Computed values

TiCoCuAl (Pmmm), at the lattice parameters of TiCoPtAl by GGA-PBEsol -> total magnetic moment per atom 0.0 μB/atom